DFT results

Ag2SeF6 in P42/mnm was studied in r²SCAN, where its energy separation between the two highest valence bands equals 0.00 eV.

HgRbCsBr4 in P21/m was studied in r2SCAN+rVV10, where its n(Cs 5p) per atom summed over filled states equals 6.0, its occupied Cs 5p band center relative to the valence band maximum equals -6.93 eV, its n(Rb 4p) per atom summed over filled states equals 6.0, its occupied Rb 4p band center relative to the valence band maximum equals -9.48 eV, its n(Hg 5d) per atom summed over filled states equals 10 and its occupied Hg 5d band center relative to the valence band maximum equals -5.69 eV.

Sr3Si4 in P42/mnm was studied in r²SCAN, where its basal-plane hole effective mass equals 1.5 m₀ and its mh* along c equals 1.1 m₀.

Within r²SCAN, gadolinium ruthenate (Gd2Ru2O7) in Fd-3m is found to have an energy separation to the next valence band of the same spin of 0.00 eV.

Within r²SCAN, LaScPd in P4/nmm (remark: metallic, and in good metals electrons carry most of the heat) is found to have a Pugh ratio (K/G) of 4.47, a compressional wave velocity of 3.69 km s⁻¹, a shear-wave speed cs of 1.53 km s⁻¹, an average elastic wave velocity vm of 1.73 km s⁻¹, a T_Debye of 176 K and a κ_min of 0.44 W/(m K).

Mn2Y2O7 in Fd-3m was studied in r2SCAN+U shifted to the HSE06 gap, where its absorption coefficient at 589 nm from direct transitions equals 0.00 per μm and its theoretical maximum power conversion efficiency of a 0.5 μm thick solar cell from direct absorption equals 8.6 %.

Sr2ScPd4Sb3 in P-4m2 was studied in r²SCAN, where its DOS at the Fermi level equals 0.61 per eV per atom.

Y4GaTe3 in Cmmm was studied in r2SCAN+rVV10, where its n(Y 4d) per atom summed over filled states equals 2.1, its normalized first moment of the occupied Y 4d projected density of states about EF equals -2.84 eV, its n(Ga 4s) per atom summed over filled states equals 1.2, its normalized first moment of the occupied Ga 4s projected density of states about EF equals -6.07 eV, its n(Ga 4p) per atom summed over filled states equals 2.7 and its normalized first moment of the occupied Ga 4p projected density of states about EF equals -1.21 eV.

Within r²SCAN, Ba3IrC3N3 in P63/m is found to have an effective mass of electrons in the (001) plane of 0.50 m₀ and an electron effective mass along c of 1.5 m₀.

In2MgSrBa2 in Pmc21 was studied in r²SCAN, where its size of the Mg NMR quadrupolar coupling CQ equals 2.70 MHz and its frequency of the uppermost Mg NQR line equals 0.770 MHz.

Within r²SCAN, GaRhSc in Pnma is found to have a Rh–Ga nearest-neighbor distance of 2.49 angstrom and a Sc–Rh nearest-neighbor distance of 2.80 angstrom.

Within r²SCAN, Ni5CeB2 in Immm is found to have a bulk resistivity times mean free path along the axis where the product is largest of 25.4 ×10⁻¹⁶ Ω m².

NbCoLaCaO6 in Pc was studied in r2SCAN+U, where its conduction-band density-of-states effective mass equals 6.9 m₀, its effective density of states at the conduction band edge at room temperature equals 4.6e+20 cm^-3, its separation between the lowest conduction band and the next one of the same spin equals 0.00 eV, its effective mass of holes equals 6.3 m₀, its effective hole mass for density of states calculations equals 10 m₀ and its NV (300 K) equals 7.9e+20 cm^-3.

Within r²SCAN, GaZn3Ir2Ba2 in Cm is found to have a n(Ba 5p) per atom summed over filled states of 6.0, a normalized first moment of the occupied Ba 5p projected density of states about EF of -13.76 eV, a n(Ir 5d) per atom summed over filled states of 8.6, a normalized first moment of the occupied Ir 5d projected density of states about EF of -2.25 eV, a n(Zn 3d) per atom summed over filled states of 10 and a normalized first moment of the occupied Zn 3d projected density of states about EF of -7.25 eV.

Within r2SCAN+U, Na2Fe(SO4)2·4H2O in P21/c is found to have a n(Fe 3d) per atom summed over filled states of 6.2, an occupied Fe 3d band center relative to the valence band maximum of -3.04 eV, a n(H 1s) per atom summed over filled states of 0.4, an occupied H 1s band center relative to the valence band maximum of -8.68 eV, a n(S 3p) per atom summed over filled states of 1.2 and an occupied S 3p band center relative to the valence band maximum of -7.60 eV.

Sn4GaIn7 in C2/m was studied in r²SCAN, where its DOS at the Fermi level equals 0.48 per eV per atom.

Within r2SCAN+U shifted to the HSE06 gap, Fe4CoBi5O15 in P1 is found to have a refractive index at 31° from [001] at a wavelength of 589 nm of 2.37, a principal refractive index at 589 nm (45° from a) of 2.44 and a n(589 nm) at 33° from the b axis of 2.50.

Within r²SCAN, Zn2AgFe in P4/mmm is found to have a modulus of elasticity in shear of 32.7 GPa, a Young's modulus of 89.8 GPa, a Poisson's ratio ν of 0.37, a ρ of 8.66 g cm⁻³, a bulk modulus of elasticity of 117 GPa and a universal anisotropic index of 7.4.

Within r²SCAN, Ga6Ir4Ba in P-6m2 is found to have a mean Bader charge on barium atoms of 1.22 e, a mean Bader charge on iridium atoms of -1.15 e and a mean Bader charge on gallium atoms of 0.56 e.

PbRb2O2 in P-1 was studied in r2SCAN+rVV10, where its B0 equals 24 GPa.

Within r2SCAN+rVV10, SnCaSe3 in R-3 is found to have a volume per atom of 27 Å³ per atom.

Within r²SCAN, Rh3Ti3Ge2Si in P-62m is found to have a Ti-3d N(EF) per eV per Ti atom of 1.73, a Rh-4d N(EF) per eV per Rh atom of 0.90, a Ge-4s N(EF) per eV per Ge atom of 0.046, a Ge-4p N(EF) per eV per Ge atom of 0.16 and a Si-3p N(EF) per eV per Si atom of 0.34.

Y4Fe3B6 in C2/m was studied in r²SCAN, where its DOS at the Fermi level equals 0.28 per eV per atom.

Mo3Cr3Ga2 in Pmm2 was studied in r²SCAN, where its DOS at the Fermi level equals 0.47 per eV per atom.